DFT results

1. body-centered cubic Ta: LDA a-axis lattice constant 3.252 angstrom, mass per unit volume 17.47 g/cc, average distance from each atom to its closest neighbor 2.816 angstrom; vs observed: a = 3.3 Å (bcc, bulk), density = 16.6 g/cm³ (bulk)
2. Ca3Mn4Pb4 (No. 121): PBE a-axis lattice constant 8.157 angstrom, unit-cell edge length c 8.209 angstrom